According to r2SCAN, Tl2PdSe2 in #71 has a volume of 26.7 Å³ per atom. According to r2SCANh, Ac4BiO4Br in #8 has a volume of 26.3 Å³ per atom.